DFT results

Q: What does PBEsol give for tetragonal Al5P4As (space group I-4, No. 82) (-1% biaxial strain in the (001) plane)?
A: The total (electronic + ionic) dielectric constant is 10.7.

Task: estimate the PBEsol result for monoclinic YScSi2O7 (space group C2, No. 5) (+2% uniaxial strain along [100]).
Answer: total (electronic + ionic) dielectric constant 10.5